r²SCAN ΔSCF on r²SCAN+rVV10 geometries predicts that a surface In atom (bonded to 5 O, and to Cl of the adsorbate; 1.1 Å below the adsorbate-free surface's top heavy atom; one of 3 alike) beside reacted ZrCl4 (split into Cl3Zr (on In and O) and Cl (on In)) on clean bixbyite In<sub>2</sub>O<sub>3</sub>(111) surface (at a coverage of 0.56/nm²) (remark: its lab check passed, but had no case like this; other products may be lower) has an indium 3d5/2 core-electron binding energy shift (ΔCEBE) from the same level in the substrate of 0.47 eV, an In 3d5/2 CLS in the initial-state approximation, relative to the substrate peak of 0.44 eV and a core-hole screening contribution to the In 3d5/2 BE shift relative to the substrate signal of 0.03 eV.